Calculated properties

Li6OsN4 (space group P4_2/nmc, no. 137) by DFT (r2SCAN) => me* (DOS) 10 m_e, effective density of states in the conduction band at 300 K 8.1e+20 per cm³, ΔE to next CB (same spin) 0.08 eV, hole effective mass mp* 7.4 m_e, valence-band density-of-states effective mass 16 m_e, Nv at 300 K 1.7e+21 per cm³
Na2CeNpTe4 (space group P2/m) by r2SCAN+rVV10 => me* (DOS) 0.96 m_e, effective density of states in the conduction band at 300 K 2.4e+19 per cm³, ΔE to next CB (same spin) 0.00 eV, separation between Ec↑ and Ec↓ 0.35 eV, valence-band density-of-states effective mass 19 m_e, Nv at 300 K 2e+21 per cm³